Calculated properties

[PBEsol+D3(BJ)] AgAuS2 (space group C2/m, no. 12): volume = 18.5 Å³/atom
[MACE-MPA-0+D3(BJ) (machine-learned potential)] Al6As5Sb (space group P3m1, no. 156): volume = 23.6 Å³/atom
[rev-vdW-DF2] CH3Cl (space group P21/c, no. 14): volume = 12.7 Å³/atom
[r2SCAN] Zn4SSe2Te (space group P-4m2, no. 115): volume = 23.3 Å³/atom
[r2SCAN] Ti5C6 (space group Cmmm, no. 65): volume = 10.1 Å³/atom
[r2SCAN] NiAu2 (space group Cmmm, no. 65): volume = 15.3 Å³/atom
[r2SCAN] Mo4AuGeC2 (space group P-6m2), -0.8% uniaxial strain along [11-20]: volume = 13.6 Å³/atom
[rMS-RPBEl] Sc3Ga (space group I4/mmm, no. 139): volume = 22.1 Å³/atom